Calculations on the reaction Mo((CH3)3CN)2Cl2* + Zn* → Mo((CH3)3CN)2Cl* + ZnCl* on Mo(110) precovered with 14.3 Zn per nm² (periodic surface cell of 1.75 square nanometres) with RPBE//rev-vdW-DF2 (remark: the clean surface was searched harder than the layer) yield a difference in gas-referenced transition-state energy between the covered and clean surfaces (covered − clean) of 3.47 eV.
Calculations on the reaction Rh(MeCp)(chd)* → Rh(cyclo[CH2CHCHCHCHCH])(MeCp)* + H* on Rh(211) precovered with 7.9 NH per nm² (1.78 nm² cell, chd: 1,3-cyclohexadiene) with rev-vdW-DF2 (remark: this method missed its lab check on clean surfaces' barriers; the barrier may be too low, as DFT didn't follow the whole path; it binds differently on the clean surface; the clean surface's value is doubtful) yield a difference in gas-referenced transition-state energy between the covered and clean surfaces (covered − clean) of 4.01 eV.
With optB88-vdW//rev-vdW-DF2, we obtain for the reaction N2H4* → NH2NH* + H* on Ru(0001) precovered with 1.3 dmbd per nm² (1.59 nm² cell, dmbd: 2,3-dimethylbutadiene) (remark: the same calculation in rev-vdW-DF2 missed its lab check on clean surfaces' barriers; the clean surface's cell may differ in width) a difference in gas-referenced transition-state energy between the covered and clean surfaces (covered − clean) of 0.32 eV.
Calculations on the reaction Ir(MeCp)(chd)* → Ir(cyclo[C(CH2)CHCHCHCH])(chd)* + H* on Ir(211) precovered with 5.5 H per nm² (1.82 nm² cell, chd: 1,3-cyclohexadiene) with RPBE//rev-vdW-DF2 (remark: it binds differently on the clean surface) yield a difference in gas-referenced transition-state energy between the covered and clean surfaces (covered − clean) of 0.81 eV.